According to Boltzmann equation in PET-MAD, on a structure that the potential relaxed and DFT didn't, In2O6Te in No. 136 (temperature: 300) has a ratio of coherences' conductivity κC to total lattice thermal conductivity at 300 K (Boltzmann equation, machine-learned force field) of 2.23 %, a relative weight of the four-phonon channel in the scattering of phonons that carry heat, from MLIP-based Boltzmann transport at 300 K of 6.7 %, a phonon MFP at 50% of cumulative κL at 300 K from the Boltzmann transport equation with an MLIP of 47.2 nm, a κ_lat (a axis, 300 K, MLIP-BTE) of 18.09 W/mK, a lattice thermal conductivity along the b axis at 300 K from the Boltzmann transport equation with a machine-learning potential of 18.09 W/mK and a c-axis κ_lat at 300 K from Boltzmann transport with a machine-learned force field of 13.78 W/mK.